DFT results

[PBEsol] Zr2Ti2C3 (space group R-3m): elastic stiffness constant C33 = 226.9 GPa, elastic stiffness constant C44 = 38.34 GPa, polycrystalline Poisson's ratio ν (Hill average) = 0.310, longitudinal wave velocity of the polycrystalline aggregate = 6.797 km s⁻¹, transverse acoustic velocity vT in polycrystalline form = 3.569 km s⁻¹, θD from elastic constants = 505.8 K
[PBEsol] CsTlHfF6 (space group P312): elastic stiffness constant C33 = 12.50 GPa, elastic stiffness constant C44 = 6.67 GPa, polycrystalline Poisson's ratio ν (Hill average) = 0.345, longitudinal wave velocity of the polycrystalline aggregate = 2.150 km s⁻¹, transverse acoustic velocity vT in polycrystalline form = 1.045 km s⁻¹, θD from elastic constants = 121.8 K
[PBEsol] trigonal SrV2PdSe8 (space group P-3, no. 147): elastic stiffness constant C33 = 58.86 GPa, elastic stiffness constant C44 = 18.45 GPa, polycrystalline Poisson's ratio ν (Hill average) = 0.346, longitudinal wave velocity of the polycrystalline aggregate = 3.366 km s⁻¹, transverse acoustic velocity vT in polycrystalline form = 1.633 km s⁻¹, θD from elastic constants = 190.2 K
[PBEsol] rhombohedral Sr2AuO2F (space group R-3m, no. 166): elastic stiffness constant C33 = 59.15 GPa, elastic stiffness constant C44 = 13.64 GPa, polycrystalline Poisson's ratio ν (Hill average) = 0.405, longitudinal wave velocity of the polycrystalline aggregate = 3.416 km s⁻¹, transverse acoustic velocity vT in polycrystalline form = 1.364 km s⁻¹, θD from elastic constants = 173.0 K
[HSE06] tetragonal VIr5 (space group P4/mmm, no. 123): elastic stiffness constant C33 = 574.5 GPa, elastic stiffness constant C44 = 227.8 GPa, polycrystalline Poisson's ratio ν (Hill average) = 0.269, longitudinal wave velocity of the polycrystalline aggregate = 5.590 km s⁻¹, transverse acoustic velocity vT in polycrystalline form = 3.142 km s⁻¹, θD from elastic constants = 433.9 K
[PBEsol] hexagonal Zr3In (space group P63/mmc, no. 194): elastic stiffness constant C33 = 194.8 GPa, elastic stiffness constant C44 = 39.03 GPa, polycrystalline Poisson's ratio ν (Hill average) = 0.319, longitudinal wave velocity of the polycrystalline aggregate = 4.665 km s⁻¹, transverse acoustic velocity vT in polycrystalline form = 2.403 km s⁻¹, θD from elastic constants = 287.5 K
[PBEsol] trigonal GaSc2In3N6 (space group P3m1, no. 156): elastic stiffness constant C33 = 374.3 GPa, elastic stiffness constant C44 = 92.65 GPa, polycrystalline Poisson's ratio ν (Hill average) = 0.273, longitudinal wave velocity of the polycrystalline aggregate = 6.907 km s⁻¹, transverse acoustic velocity vT in polycrystalline form = 3.860 km s⁻¹, θD from elastic constants = 565.8 K
[PBEsol] tetragonal CaAg4Zn2 (space group I4/mmm, no. 139): elastic stiffness constant C33 = 159.8 GPa, elastic stiffness constant C44 = 14.27 GPa, polycrystalline Poisson's ratio ν (Hill average) = 0.400, longitudinal wave velocity of the polycrystalline aggregate = 3.707 km s⁻¹, transverse acoustic velocity vT in polycrystalline form = 1.516 km s⁻¹, θD from elastic constants = 195.5 K
[PBEsol] RuCo2Ga3 (space group P4/mmm): elastic stiffness constant C33 = 316.6 GPa, elastic stiffness constant C44 = 116.4 GPa, polycrystalline Poisson's ratio ν (Hill average) = 0.299, longitudinal wave velocity of the polycrystalline aggregate = 5.864 km s⁻¹, transverse acoustic velocity vT in polycrystalline form = 3.137 km s⁻¹, θD from elastic constants = 454.0 K
[HSE06] tetragonal BaCaZn (space group P4/nmm, no. 129): elastic stiffness constant C33 = 27.56 GPa, elastic stiffness constant C44 = 8.61 GPa, polycrystalline Poisson's ratio ν (Hill average) = 0.228, longitudinal wave velocity of the polycrystalline aggregate = 3.010 km s⁻¹, transverse acoustic velocity vT in polycrystalline form = 1.787 km s⁻¹, θD from elastic constants = 175.8 K
[HSE06] Hf2V3Pt (space group R-3m): elastic stiffness constant C33 = 339.8 GPa, elastic stiffness constant C44 = 91.80 GPa, polycrystalline Poisson's ratio ν (Hill average) = 0.315, longitudinal wave velocity of the polycrystalline aggregate = 5.015 km s⁻¹, transverse acoustic velocity vT in polycrystalline form = 2.607 km s⁻¹, θD from elastic constants = 343.4 K
[PBEsol] rhombohedral PdPtBr6 (space group R-3, no. 148): elastic stiffness constant C33 = 77.85 GPa, elastic stiffness constant C44 = 8.27 GPa, polycrystalline Poisson's ratio ν (Hill average) = 0.371, longitudinal wave velocity of the polycrystalline aggregate = 2.821 km s⁻¹, transverse acoustic velocity vT in polycrystalline form = 1.276 km s⁻¹, θD from elastic constants = 148.0 K
[PBEsol] tetragonal Sc2TiAlO (space group P4/mmm, no. 123): elastic stiffness constant C33 = 246.8 GPa, elastic stiffness constant C44 = 74.59 GPa, polycrystalline Poisson's ratio ν (Hill average) = 0.257, longitudinal wave velocity of the polycrystalline aggregate = 7.505 km s⁻¹, transverse acoustic velocity vT in polycrystalline form = 4.293 km s⁻¹, θD from elastic constants = 571.2 K
[WC] CaNiPb (space group P4/nmm): elastic stiffness constant C33 = 96.30 GPa, elastic stiffness constant C44 = 13.11 GPa, polycrystalline Poisson's ratio ν (Hill average) = 0.340, longitudinal wave velocity of the polycrystalline aggregate = 3.520 km s⁻¹, transverse acoustic velocity vT in polycrystalline form = 1.734 km s⁻¹, θD from elastic constants = 205.9 K
[HSE06] ZrGa2Si (space group P4/mmm): elastic stiffness constant C33 = 114.6 GPa, elastic stiffness constant C44 = 45.75 GPa, polycrystalline Poisson's ratio ν (Hill average) = 0.371, longitudinal wave velocity of the polycrystalline aggregate = 4.831 km s⁻¹, transverse acoustic velocity vT in polycrystalline form = 2.185 km s⁻¹, θD from elastic constants = 286.9 K
[PBEsol] tetragonal ScB2C2 (space group I4/mcm, no. 140): elastic stiffness constant C33 = 225.2 GPa, elastic stiffness constant C44 = 55.91 GPa, polycrystalline Poisson's ratio ν (Hill average) = 0.268, longitudinal wave velocity of the polycrystalline aggregate = 9.880 km s⁻¹, transverse acoustic velocity vT in polycrystalline form = 5.564 km s⁻¹, θD from elastic constants = 890.0 K
[PBEsol] tetragonal K2Li2SeTe (space group P4mm, no. 99): elastic stiffness constant C33 = 36.42 GPa, elastic stiffness constant C44 = 12.20 GPa, polycrystalline Poisson's ratio ν (Hill average) = 0.248, longitudinal wave velocity of the polycrystalline aggregate = 3.703 km s⁻¹, transverse acoustic velocity vT in polycrystalline form = 2.142 km s⁻¹, θD from elastic constants = 237.7 K
[r2SCAN] trigonal B3As2Sb (space group P3m1, no. 156): elastic stiffness constant C33 = 312.9 GPa, elastic stiffness constant C44 = 105.1 GPa, polycrystalline Poisson's ratio ν (Hill average) = 0.150, Vickers hardness predicted by an empirical model = 17.31 GPa, longitudinal wave velocity of the polycrystalline aggregate = 7.089 km s⁻¹, transverse acoustic velocity vT in polycrystalline form = 4.551 km s⁻¹
[PBEsol] tetragonal BSi2P (space group I-42d, no. 122): elastic stiffness constant C33 = 219.3 GPa, elastic stiffness constant C44 = 115.9 GPa, polycrystalline Poisson's ratio ν (Hill average) = 0.191, Vickers hardness predicted by an empirical model = 14.55 GPa, longitudinal wave velocity of the polycrystalline aggregate = 9.678 km s⁻¹, transverse acoustic velocity vT in polycrystalline form = 5.984 km s⁻¹
[PBEsol] Hf5Co (space group P4/mmm): elastic stiffness constant C33 = 160.1 GPa, elastic stiffness constant C44 = 60.18 GPa, polycrystalline Poisson's ratio ν (Hill average) = 0.315, longitudinal wave velocity of the polycrystalline aggregate = 3.775 km s⁻¹, transverse acoustic velocity vT in polycrystalline form = 1.961 km s⁻¹, θD from elastic constants = 243.7 K
[CAM-B3LYP+SOC] rhombohedral Na2SnTeO6 (space group R-3, no. 148): elastic stiffness constant C33 = 269.0 GPa, elastic stiffness constant C44 = 70.17 GPa, polycrystalline Poisson's ratio ν (Hill average) = 0.280, longitudinal wave velocity of the polycrystalline aggregate = 7.027 km s⁻¹, transverse acoustic velocity vT in polycrystalline form = 3.883 km s⁻¹, θD from elastic constants = 572.1 K
[r2SCAN] tetragonal SnGe2SiO8 (space group P-4, no. 81): elastic stiffness constant C33 = 61.04 GPa, elastic stiffness constant C44 = 9.73 GPa, polycrystalline Poisson's ratio ν (Hill average) = 0.255, longitudinal wave velocity of the polycrystalline aggregate = 3.527 km s⁻¹, transverse acoustic velocity vT in polycrystalline form = 2.024 km s⁻¹, θD from elastic constants = 261.3 K
[PBEsol] V2Pt3Zn (space group P4/mmm): elastic stiffness constant C33 = 354.6 GPa, elastic stiffness constant C44 = 125.9 GPa, unscreened plasma energy averaged over polarisation directions = 5.083 eV, in-plane Drude plasma frequency = 5.237 eV, ħω_p,c = 4.761 eV, directionally averaged resistivity–mean free path product = 9.759 10⁻¹⁶ Ω m²
[PBEsol] β-MoNi4: elastic stiffness constant C33 = 334.4 GPa, elastic stiffness constant C44 = 144.8 GPa, polycrystalline Poisson's ratio ν (Hill average) = 0.323, longitudinal wave velocity of the polycrystalline aggregate = 6.280 km s⁻¹, transverse acoustic velocity vT in polycrystalline form = 3.209 km s⁻¹, θD from elastic constants = 478.2 K